Computed values

formula	space group	functional	V/N [Å3/atom]
LaNi4In6	I-42m	GGA-PBEsol	19.1
cubic antiperovskite Na3SeH	-	OFR2	17.7
orthorhombic Ga12Sn3Sb6Te2S	#42	PBE0	28.6
orthorhombic Sr-Ga compound Sr2Ga3	#63	MACE-MPA-0 (machine-learned potential)	28.4
orthorhombic LuScCu2O2SeS	#44	SevenNet-0 (machine-learned potential)	14.7
rhombohedral ordered In0.2Al0.8P0.6Sb0.4	#160	PET-OMAD-S (machine-learned potential)	24.6
trigonal Co-Pt-Ni compound CoPt2Ni3	#164	r²SCAN	12.6
Zr2Nb2Ta4SiGe3	I4mm	GAM	17.5